Calculated properties

When the Ru(acac)3/Al(CH₃)₃ thermal ALD process for Ru on Ru(10-11) (doses: 10 Pa for 2 s then 100 Pa for 10 s, with 5 s purges, acac: acetylacetonate) is calculated with a mean-field microkinetic model on RPBE//rev-vdW-DF2 (worse than guessing on published processes) (remark: this model missed its lab check; the precursor already loosens a ligand as it lands; the model has no sink for the precursor's carbon, so any that stays limits growth; no growth of Ru, with solid C favoured; that may be false, as this functional puts deposition too far uphill), the net Ru growth per cycle at 100 °C is 0.00 atoms/nm², the net Ru growth per cycle at 200 °C is 0.00 atoms/nm², the net Ru growth per cycle at 300 °C is 0.00 atoms/nm² and the net Ru growth per cycle at 400 °C is 0.00 atoms/nm².